Calculated properties

Calculations on an N dangling bond (backed by two Si and one Ga) with added H near the interface of Si3N4 on the polar faces of GaN (1.3 Å into the amorphous Si3N4 from interface 1, the Ga face, (0001), of GaN against Si3N4) with r²SCAN (remark: one site in one model; a lower structure may be missing; not checked against measurements) yield an EB for H relative to H_i 1.8 Å into a-Si3N4 (EF at GaN midgap, EB > 0 bound) of -0.17 eV and a H passivation (binding) energy vs. interstitial H at 1.8 Å depth in amorphous Si3N4, EC − EF = 0 in GaN, positive if bound of -0.17 eV.